Simulation summary

ωB97X-D3(BJ) gives gaseous Mn(iPr-amd)2⁻ (septet, anion of: bis(N,N'-diisopropylacetamidinato)manganese) (remark: the ion is at best metastable) a shortest Mn-N distance (center to ligand) of 2.150 Å, a longest Mn-N distance (center to ligand) of 2.454 Å, a smallest N-Mn-N angle of 58 degrees and a largest N-Mn-N angle of 144 degrees.